Calculated properties

We ran scalar-relativistic ωB97M-V on a free pair of neutral chromium and tantalum atoms (lowest potential curve found, separated-atom asymptote set to zero) (remark: not checked against measurements; lacks spin-orbit coupling, which matters here) and found that its V(r = 1.6 Å) is 3.035 eV, its V(r = 1.8 Å) is 0.211 eV and its V(r = 2 Å) is -0.469 eV.
We ran r²SCAN on the (111) intrinsic stacking fault in Si (silicon) (space group Fd-3m) (free-electron density of 2×10²⁰ /cm³) and found that its expansion normal to the fault plane is 0.034 angstrom.
We ran r2SCAN+rVV10 on one Sr atom on free-standing pristine monolayer 1T-ZrS2 (at the transition state for passing through) and found that its atom-to-midplane distance of the sheet is 0.03 angstrom, its electrons lost by Sr according to Bader charge analysis is 1.37 e, its Hirshfeld atomic spin moment, Sr is 0.00 μB, its total magnetic moment is 0 μB, its d_min(Sr–S) is 2.78 angstrom and its d_min(Sr–Zr) is 2.92 angstrom.
When SiGe (F-43m) with Al on 0.926% of the Ge sites (2.2×10²⁰ cm⁻³) (ordered alloy, periodic array of neutral dopants, at the undoped r2SCAN lattice, no spin-orbit coupling) is calculated with LAK on r2SCAN geometries (remark: the same calculation in HSE06 missed its lab check), the hole optical effective mass is 0.310 m₀ and the bare free-carrier plasmon energy is 0.983 eV.
When CH3CH2CH2CH3/TiSi(210) (Si termination, lattice parameters b < c < a) is calculated with detailed balance with unit sticking on rev-vdW-DF2 (remark: this method missed its lab check on binding energies), the log10(kd/s⁻¹) for desorption at 200 °C is 11.1, the log10(kd/s⁻¹) for desorption at 300 °C is 11.9 and the log10(kd/s⁻¹) for desorption at 400 °C is 12.4.
When the reaction SiI* → I* + Si* on Si-terminated C49-TiSi2(021) (axes a < c < b) is calculated with rev-vdW-DF2 (remark: not checked against measurements), the reaction energy at infinite separation of the adsorbed species is -0.30 eV.
We ran rev-vdW-DF2 on SiCl3N(CH3)2* on Si-terminated IrSi(011) (setting with b < a < c) (remark: this method missed its lab check) and found that its Ead (negative = bound) is -1.07 eV and its ΔEf (references: CH4(g), NH3(g), SiH4(g), HCl(g), H2(g)) is -2.15 eV.
We ran PBE0-D3(BJ)//ωB97X-D3(BJ) on gaseous Ru(chd)⁻ (doublet, anion of: (1,3-cyclohexadiene)ruthenium) and found that its quartet–doublet electronic energy gap (EQ − ED) is 0.37 eV.